DFT results

Calculations on Ge3Si (P3m1) with r²SCAN+rVV10 yield a bulk modulus of 80 GPa.
With r2SCAN, we obtain for Cu2Na4SbP (Amm2) a bulk modulus of 32 GPa.
With r²SCAN+U, we obtain for AlFeLi2O4 (P2/m) a bulk modulus of 143 GPa.
With r²SCAN+U, we obtain for Al3CoO6 (R3) a bulk modulus of 259 GPa.
Calculations on Fe2NiAl3 (P2/m) with r2SCAN yield a bulk modulus of 135 GPa.
Calculations on Ba3Ge2Si2Se (I4cm) with r2SCAN yield a bulk modulus of 36 GPa.
With r2SCAN, we obtain for Nb3BiNa9K3O16 (R3m) a bulk modulus of 57 GPa.
With r²SCAN+U, we obtain for Mo2NbCrO10 (P21/m) a bulk modulus of 93 GPa.